Within PBE0-D3(BJ)//ωB97X-D3(BJ), the gas-phase dissociative electron attachment e⁻ + BHMe2 → BMe2 + H⁻ (remark: not checked against measurements) is found to have a thermochemical threshold at 0 K of 3.64 eV. Within CCSD(T)//ωB97X-D3(BJ), the gas-phase ion-pair formation e⁻ + InMeEt → InEt⁺ + CH3⁻ + e⁻ (remark: not checked against measurements) is found to have a thermochemical threshold at 0 K of 8.03 eV. the gas-phase DEA channel Se(SiH$_3$)$_2$ + e⁻ → Se(SiH$_3$)⁻ + SiH$_3$ was studied in r2SCAN-D4//ωB97X-D3(BJ) (remark: not checked against measurements), where its thermochemical threshold at 0 K equals 0.47 eV. the Zr(OH)⁺ + OH⁻ channel in the electron-impact ion-pair dissociation of gas-phase Zr(OH)$_2$ was studied in ωB97M-V//ωB97X-D3(BJ) (remark: not checked against measurements; a ground state's spin is unsure), where its thermochemical threshold at 0 K equals 9.83 eV. the gas-phase ion-pair formation e⁻ + BMe2(OEt) → BMe2⁺ + OEt⁻ + e⁻ was studied in CCSD(T)//ωB97X-D3(BJ) (remark: not checked against measurements), where its thermochemical threshold at 0 K equals 10.31 eV. the gas-phase dissociative electron attachment e⁻ + V(NMe2) → V⁻ + NMe2 was studied in CCSD(T)//ωB97X-D3(BJ) (remark: not checked against measurements), where its thermochemical threshold at 0 K equals 2.61 eV. Within PBE0-D3(BJ)//ωB97X-D3(BJ), the electron-impact fragmentation of HfCl$_2$(NH$_3$) gas into the anion HfCl$_2$⁻ and the cation NH$_3$⁺ (remark: not checked against measurements) is found to have a thermochemical threshold at 0 K of 9.62 eV. Within B2GP-PLYP-D3(BJ)//ωB97X-D3(BJ), the gas-phase dissociative ionization e⁻ + Ni(CO)(PMe3) → Ni(CO)⁺ + PMe3 + 2 e⁻ (remark: not checked against measurements; the double hybrid and the other functionals disagree) is found to have a thermochemical threshold at 0 K of 10.86 eV. the gas-phase ion-pair formation e⁻ + TiCl3(OPh) → TiCl3⁻ + OPh⁺ + e⁻ was studied in B2GP-PLYP-D3(BJ)//ωB97X-D3(BJ) (remark: not checked against measurements), where its thermochemical threshold at 0 K equals 10.09 eV. Within r2SCAN-D4//ωB97X-D3(BJ), the TiO⁻ + F dissociation channel of electron attachment to an isolated TiOF molecule (remark: not checked against measurements; an electronic state is unsure) is found to have a thermochemical threshold at 0 K of 4.90 eV. Within ωB97M-V//ωB97X-D3(BJ), the gas-phase EI fragmentation SiFClI + e⁻ → [SiClI]⁺ + F + 2e⁻ (remark: not checked against measurements) is found to have a thermochemical threshold at 0 K of 13.67 eV. the PtBr(CO) + Br⁻ channel of DEA to gaseous PtBr$_2$(CO) was studied in CCSD(T)//ωB97X-D3(BJ) (remark: not checked against measurements), where its thermochemical threshold at 0 K equals -1.07 eV. the gas-phase dissociative electron attachment e⁻ + TiCpCl3 → TiCpCl2⁻ + Cl was studied in r2SCAN-D4//ωB97X-D3(BJ) (remark: not checked against measurements), where its thermochemical threshold at 0 K equals 2.50 eV. Within CCSD(T)//ωB97X-D3(BJ), the gas-phase dissociative electron attachment e⁻ + GaMe2F → GaMeF⁻ + CH3 (remark: not checked against measurements) is found to have a thermochemical threshold at 0 K of 1.57 eV. Within B2GP-PLYP-D3(BJ)//ωB97X-D3(BJ), the gas-phase dissociative electron attachment e⁻ + LaMe2(OH) → LaMe2 + OH⁻ (remark: not checked against measurements) is found to have a thermochemical threshold at 0 K of 3.52 eV. Within CCSD(T)//ωB97X-D3(BJ), the CrBr⁻ + Br dissociation channel of electron attachment to an isolated CrBr$_2$ molecule (remark: not checked against measurements; a ground state's spin is unsure) is found to have a thermochemical threshold at 0 K of 2.04 eV. the gas-phase dissociative electron attachment e⁻ + i-C3F7 → CF3CCF3 + F⁻ (parent molecule: heptafluoroisopropyl radical) was studied in ωB97M-V//ωB97X-D3(BJ) (remark: not checked against measurements), where its thermochemical threshold at 0 K equals 1.85 eV. the gas-phase ion-pair formation e⁻ + Si(NMe2)3(OMe) → Si(NMe2)2(OMe)⁺ + NMe2⁻ + e⁻ was studied in PBE0-D3(BJ)//ωB97X-D3(BJ) (remark: not checked against measurements), where its thermochemical threshold at 0 K equals 9.04 eV. Within ωB97M-V//ωB97X-D3(BJ), the gas-phase DEA channel Sb(NH$_2$)$_3$ + e⁻ → Sb(NH$_2$)$_2$⁻ + NH$_2$ (remark: not checked against measurements) is found to have a thermochemical threshold at 0 K of 1.99 eV. the electron-impact fragmentation of CoH(CO)$_3$ gas into the anion CoH(CO)$_2$⁻ and the cation CO⁺ was studied in PBE0-D3(BJ)//ωB97X-D3(BJ) (remark: not checked against measurements; the double hybrid and the other functionals disagree), where its thermochemical threshold at 0 K equals 14.05 eV. the gas-phase reaction e + MoCl(CO)$_3$ → CO⁺ + MoCl(CO)$_2$ + 2e was studied in PBE0-D3(BJ)//ωB97X-D3(BJ) (remark: not checked against measurements; a ground state's spin is unsure), where its thermochemical threshold at 0 K equals 15.97 eV. the gas-phase dissociative ionization e⁻ + SiMe(OEt)3 → SiMe(OEt)2 + OEt⁺ (rearranged) + 2 e⁻ was studied in B2GP-PLYP-D3(BJ)//ωB97X-D3(BJ) (remark: not checked against measurements), where its thermochemical threshold at 0 K equals 11.51 eV. the gas-phase DEA process e⁻ + Si(OH) → Si + OH⁻ was studied in B2GP-PLYP-D3(BJ)//ωB97X-D3(BJ) (remark: not checked against measurements), where its thermochemical threshold at 0 K equals 3.28 eV. the gas-phase dissociative electron attachment e⁻ + In(allyl)Me → In(allyl) + CH3⁻ was studied in CCSD(T)//ωB97X-D3(BJ) (remark: not checked against measurements; a structure keeps a stray imaginary mode), where its thermochemical threshold at 0 K equals 0.74 eV.